Calculated properties

crystal & space group & theory & remark & energy of formation [eV per atom] \\
\hline
CdPb$_4$Te$_5$ & Immm, orthorhombic & HSE06 & - & -0.4 \\
AlCuSe$_2$ & P4$_2$/m, tetragonal & PBEsol+D3(BJ) & doubtful: it includes the strain energy of another functional's geometry & -0.3 \\